Calculations on orthorhombic K2CoO3 in Cmce, No. 64 with DFT (r2SCAN) yield a calculated direct gap Eg^dir of 1.36 eV. Calculations on orthorhombic Sc2SeS2 in Fddd, No. 70 with hybrid DFT (HSE06) yield a calculated direct gap Eg^dir of 1.53 eV. Calculations on Ag6Au2Te3S in R32 with hybrid DFT (HSE06) yield a calculated direct gap Eg^dir of 0.75 eV. Calculations on cubic RaSnF6 in F-43m, No. 216 with hybrid DFT (HSE06) yield a calculated direct gap Eg^dir of 7.97 eV. With hybrid DFT (HSE06), we obtain for cubic spinel NiRh2O4 a calculated direct gap Eg^dir of 2.56 eV, a density of 7.15 g/cm^3 and an energy above the lowest-energy combination of other phases of -2 meV/atom. Calculations on Cs5Li3Al6TiF30 in Cm with hybrid DFT (HSE06) yield a calculated direct gap Eg^dir of 3.24 eV. Calculations on triclinic La3Mg4Sb5O21 in P1, No. 1 with hybrid DFT (HSE06) yield a calculated direct gap Eg^dir of 3.51 eV. With hybrid DFT (HSE06), we obtain for triclinic AsSe2 in P-1, No. 2 a calculated direct gap Eg^dir of 1.68 eV. Calculations on VBN2 in P63mc with hybrid DFT (HSE06) yield a calculated direct gap Eg^dir of 1.77 eV. Calculations on Ruddlesden–Popper Sr3V2O7 in I4/mmm, No. 139 with hybrid DFT (HSE06) yield a calculated direct gap Eg^dir of 2.12 eV, a density of 5.28 g/cm^3 and an energy above the lowest-energy combination of other phases of 11 meV/atom. Calculations on monoclinic NaCrP2S6 in P2_1/c, No. 14 with hybrid DFT (HSE06) yield a calculated direct gap Eg^dir of 2.86 eV. Calculations on α-NbO2 in I41/a (no spin) with DFT (r2SCAN) yield a calculated direct gap Eg^dir of 0.80 eV. Calculations on hexagonal Ba3Ir2O9 in P6_3/mmc, No. 194 with hybrid DFT (HSE06) yield a calculated direct gap Eg^dir of 2.17 eV. Calculations on Na4MnO4 in Cmcm with r2SCAN+U yield a calculated direct gap Eg^dir of 0.87 eV. With DFT (r2SCAN), we obtain for tetragonal Cu4WO5 in P4_2nm, No. 102 a calculated direct gap Eg^dir of 1.57 eV. With r2SCAN+rVV10, we obtain for triclinic PNTe in P1, No. 1 a calculated direct gap Eg^dir of 0.88 eV. With hybrid DFT (HSE06), we obtain for Na2Cd12S15 in P1 a calculated direct gap Eg^dir of 1.45 eV and a calculated energy gap including spin-orbit interaction of 1.45 eV. With DFT (r2SCAN), we obtain for monoclinic InGe3N5 in P2_1, No. 4 a calculated direct gap Eg^dir of 2.08 eV. Calculations on monoclinic AlB3O6 in C2/c, No. 15 with hybrid DFT (HSE06) yield a calculated direct gap Eg^dir of 8.85 eV. With r2SCAN+rVV10, we obtain for orthorhombic IrO(AsO4) in P2_12_12_1, No. 19 a calculated direct gap Eg^dir of 0.30 eV. With hybrid DFT (HSE06), we obtain for tetragonal NaSbN2 in I-42d, No. 122 a calculated direct gap Eg^dir of 2.53 eV. With r2SCAN0, we obtain for BaV2F12 in Fd-3 a calculated direct gap Eg^dir of 6.47 eV, a density of 1.47 g/cm^3 and an energy above the lowest-energy combination of other phases of 50 meV/atom. Calculations on SnNb2O6 in C2/c with hybrid DFT (HSE06) yield a calculated direct gap Eg^dir of 2.63 eV. With hybrid DFT (HSE06), we obtain for rhombohedral SnP2S6 in R3, No. 146 a calculated direct gap Eg^dir of 2.40 eV. Calculations on Cd2Zn3O5 in Cmc21 with DFT (r2SCAN) yield a calculated direct gap Eg^dir of 0.09 eV. In the lab, Cd0.4Zn0.6O (alloy, wurtzite, P63mc) shows an optical gap of 2.95 eV (direct, electrodeposited polycrystalline film, optical transmission). With DFT (r2SCAN), we obtain for Sr3ScInSb4 in Pmn21 a calculated direct gap Eg^dir of 0.84 eV. Calculations on monoclinic Hg3IrO6 in C2/c, No. 15 with hybrid DFT (HSE06) yield a calculated direct gap Eg^dir of 0.36 eV. With r2SCAN+U, we obtain for LaMnHfO5 in Pc a calculated direct gap Eg^dir of 1.62 eV. With optB86b-vdW, we obtain for trigonal K3Cu5Te4 in P-3m1, No. 164 a calculated direct gap Eg^dir of 0.08 eV. Calculations on GeWO5 in Cc with r2SCAN+rVV10 yield a calculated direct gap Eg^dir of 3.67 eV. Calculations on CsAgI2 in C2/c with hybrid DFT (HSE06) yield a calculated direct gap Eg^dir of 3.55 eV. With hybrid DFT (HSE06), we obtain for CrSeBr in P-3m1 a calculated direct gap Eg^dir of 2.27 eV.